Computed values

When CdVF4 (space group P2/c, no. 13) is calculated with r2SCAN+U, the formation energy is -2.72 eV per atom. We ran DFT-r2SCAN on LiAlO2 (space group R-3m, no. 166) and found that its calculated density is 3.38 g/cm³, its ΔE vs. competing phases is 42 meV per atom and its cohesive energy per atom is 5.64 eV per atom. As measured, LiAlO2 (γ, P41212) has a density of 2.55 g/cm³. When Cs3TlF6 (space group I4/mmm, no. 139) is calculated with DFT-r2SCAN, the formation energy is -2.58 eV per atom. When PbHgOCl2 (space group Pmma, no. 51) is calculated with DFT-HSE06, the calculated band gap is 2.93 eV.